Computed values

olivine-type LiMgPO$_4$; r2SCAN meta-GGA; dE_g/dP: 66.2 meV/GPa; calculated band gap volume deformation potential: -6.44 eV; calculated hydrostatic deformation potential of the lowest direct gap (dE/d ln V): -6.44 eV; bulk modulus under hydrostatic loading: 97.2 GPa
BaNiB2O5 (P1); r²SCAN+U; dE_g/dP: 16.2 meV/GPa; calculated band gap volume deformation potential: -0.82 eV; calculated hydrostatic deformation potential of the lowest direct gap (dE/d ln V): -0.78 eV; fractional change in magnetic moment per fractional change in volume: 0.05; bulk modulus under hydrostatic loading: 50.6 GPa
C$_{32}$H$_{20}$Cu$_2$Mo$_4$N$_4$O$_{17}$ (P-1); r²SCAN+rVV10; dE_g/dP: -39.4 meV/GPa; calculated band gap volume deformation potential: 0.73 eV; calculated hydrostatic deformation potential of the lowest direct gap (dE/d ln V): 0.51 eV; bulk modulus under hydrostatic loading: 18.5 GPa
Ca$_2$Ag$_5$F$_{12}$ (P-1); r2SCAN meta-GGA; dE_g/dP: -19.5 meV/GPa; calculated band gap volume deformation potential: 0.60 eV; calculated hydrostatic deformation potential of the lowest direct gap (dE/d ln V): 0.47 eV; fractional change in magnetic moment per fractional change in volume: 0.03; bulk modulus under hydrostatic loading: 30.9 GPa